DFT results

Crystal	Symmetry	Case	measured	Method	Remark	Result
cesium mercury fluoride Cs₂HgF₄	I4/mmm	(001) slab, t_film = 7.1 Å	-	r²SCAN-L	-	electron affinity 2.20 eV
rock-salt ZnO	Fm-3m	-	ZnO (hexagonal, P63mc): band gap = 3.3 eV	optPBE-vdW	-	theoretical widest gap near the Fermi level 0.802 eV; theoretical gap between filled and empty levels 0.802 eV
lithium niobate-type zinc metagermanate	-	Rh atom occupying a Ge lattice site, 25% Rh substitution	-	r²SCAN+D3(BJ)	-	net spin moment of the cell 1 μB; largest spin moment on one atom 0.520 μB
Sc₂PdAg intermetallic	P4/mmm	(110) slab, t_film = 7.0 Å	-	PBEsol	-	work function 3.53 eV
calcium titanium iridium germanide CaTiIr₂Ge	I-4m2	(100) slab, t_film = 6.0 Å	-	PBEsol	-	work function 3.85 eV
Ba₂MgSn₆ intermetallic	P-3m1	(10-10) slab, t_film = 18.0 Å	-	PBEsol	-	surface energy 0.48 J/m²
BaPd2GeAs	I4/mmm	(100) surface, 4.4 Å film	-	HSE06	doubtful: it includes the strain energy of another functional's geometry	surface energy 0.99 J/m²
Rb4CdCl6	R-3c	K substituting for Rb (8-fold site), 1 in 16	-	HSE06	-	lattice constant a 12.60 Å; lattice constant c 15.70 Å; mean distance from the doped site to its 8 nearest neighbours 3.399 Å; change in volume per atom -0.546 %
VFe₂Ga intermetallic	Fm-3m	Zn atom occupying a Ga lattice site, 1 out of 8	-	PBEsol	-	density of states within about 0.4 eV of the Fermi level 0.493 states/eV per atom
Cd₃Hg₃S₄Se₂	P1	-	-	PBEsol+D3(BJ)	doubtful: it includes the strain energy of another functional's geometry	formation energy -0.37 eV per atom
CCaLa₂Sn	P2/m	In atom occupying a Sn lattice site, 1 out of 6	-	r2SCAN	-	density of states within about 0.4 eV of the Fermi level 0.443 states/eV per atom
ordered Hf₀.₅Ti₀.₅Al	P4/mmm	Na atom occupying a Hf lattice site, 1 out of 8	-	r²SCAN+SOC	-	density of states within about 0.4 eV of the Fermi level 0.734 states/eV per atom
LaPd2Sn2	C2/m	(010) surface, 13.6 Å film	-	r2SCAN	-	surface energy 1.21 J/m²
manganese platinum oxide MnPt₃O₈	R-3m	-	-	GAM	not the ground state	net magnetic moment 0.25 μB per atom
F₄NbOTl	C2	-	-	PBEsol	-	lattice constant a 12.07 Å; lattice constant b 3.975 Å; lattice constant c 7.770 Å; density 4.525 g/cm³; mean distance to the nearest neighbour 2.003 Å; β of the conventional cell 130.0 °
Bi₂Ga₃SbSe₆Te₃	P31m	-	-	LDA	doubtful: it includes the strain energy of another functional's geometry	energy of mixing from GaSbSe2Te and GaBiSe2Te in the P3m1 structure 1.732 meV/atom
ilmenite NiTiO3	R-3	N substituting for O, 1 in 24	-	r2SCAN	not the ground state	net spin moment of the cell 15 μB; largest spin moment on one atom 1.654 μB
wurtzite lithium bromide	-	(10-10) slab, t_film = 3.6 Å	-	HSE06	-	electron affinity 1.64 eV
yttrium platinum gallium germanide YPt₂GaGe	P4/nmm	(100) slab, t_film = 6.2 Å	-	r2SCAN	-	mean distance to the nearest neighbour 2.582 Å; distance between the film's outermost nuclei 4.891 Å; shortest distance between two atoms 2.401 Å
ruthenium iridium oxide RuIr₃O₈	Immm	neutral Ru-on-Ir antisite (site 2 of 2), relative to the pure elements, supercell of 24 atoms	-	PBEsol	-	formation energy -0.82 eV
AgSnCl3	R-3	-	-	HSE06	-	formation energy -0.83 eV per atom
Co₂NiGa₃ intermetallic	P4/mmm	(110) slab, t_film = 7.9 Å	-	PBEsol	-	surface energy 1.65 J/m²
AlAs₃Ga₇N₅	Cm	neutral Ga-on-As antisite (site 1 of 3), periodic cell with 32 atoms	-	PBEsol	doubtful: it relaxed to a cell whose proportions differ from the given one's by over 8%	density of states within about 0.4 eV of the Fermi level 0.108 states/eV per atom
francium lithium magnesium telluride FrLiMgTe₂	I-4m2	(100) slab, t_film = 11.5 Å	-	HISS	doubtful: the cells may differ in a second way, such as a distortion that only some of them made, so their differences needn't come from the stated change	ionization potential 5.11 eV
cobalt(II) hexafluoroantimonate	P-1	2D form, layer count 1	-	r²SCAN+rVV10	-	largest spin moment on one atom 2.710 μB
ScGaAlN3	Cmc21	Y substituting for Sc, 1 in 4	-	r2SCAN	-	lattice constant a 3.280 Å; lattice constant b 17.53 Å; lattice constant c 5.051 Å; mean distance from the doped site to its 4 nearest neighbours 2.220 Å; change in volume per atom 1.896 %
WMo2VTe8	P-6m2	neutral H interstitial, 36-atom cell	-	LDA	doubtful: the moment doesn't fit the electron count, so bands are partly filled on this k-mesh	theoretical gap between filled and empty levels 0.000 eV
YCu₄Zn₂ intermetallic	I4/mmm	(101) slab, t_film = 3.9 Å	-	r²SCAN+SOC	-	theoretical band gap 0.00 eV
AlCTi₂ MAX phase	-	Hf atom occupying a Ti lattice site, 1 out of 16	-	HSE06	-	density of states within about 0.4 eV of the Fermi level 0.267 states/eV per atom
rubidium lithium tin chloride RbLiSnCl₆	P312	(11-20) slab, t_film = 13.0 Å	-	PBEsol+D3(BJ)	-	electron affinity 4.89 eV
YPdBi₂ intermetallic	P4/nmm	(100) slab, t_film = 9.2 Å	-	vdW-DF3-opt2	doubtful	density of states within about 0.2 eV of the Fermi level 0.522 states/eV per atom
potassium lithium bismuth oxide KLi₆BiO₆	R-3m	-	-	HSE06	doubtful	theoretical widest gap near the Fermi level 3.188 eV